First-principles data

Compound; Symmetry; Theory; Result
Mg3Au5; P4/mmm; r²SCAN; "interband part of Im ε(ω) at a photon energy of 0.5 eV 68; interband part of Im ε(ω) at a photon energy of 0.75 eV 43; interband part of Im ε(ω) at a photon energy of 1 eV 37; interband part of Im ε(ω) at a photon energy of 1.25 eV 27; interband part of Im ε(ω) at a photon energy of 1.5 eV 20; interband part of Im ε(ω) at a photon energy of 2 eV 8.9"
NiZrTe2; Cmce; r2SCAN+rVV10; "interband part of Im ε(ω) at a photon energy of 0.5 eV 17; interband part of Im ε(ω) at a photon energy of 0.75 eV 19; interband part of Im ε(ω) at a photon energy of 1 eV 16; interband part of Im ε(ω) at a photon energy of 1.25 eV 10; interband part of Im ε(ω) at a photon energy of 1.5 eV 11; interband part of Im ε(ω) at a photon energy of 2 eV 10"
Ga2 Ge1 Si1 Y2; Amm2, #38; r²SCAN; "interband part of Im ε(ω) at a photon energy of 0.5 eV 43; interband part of Im ε(ω) at a photon energy of 0.75 eV 45; interband part of Im ε(ω) at a photon energy of 1 eV 31; interband part of Im ε(ω) at a photon energy of 1.25 eV 25; interband part of Im ε(ω) at a photon energy of 1.5 eV 26; interband part of Im ε(ω) at a photon energy of 2 eV 26"
Au1 Ge2 Ni1; P-3m1, #164; r²SCAN; "interband part of Im ε(ω) at a photon energy of 3 eV 14; interband part of Im ε(ω) at a photon energy of 5 eV 7.0"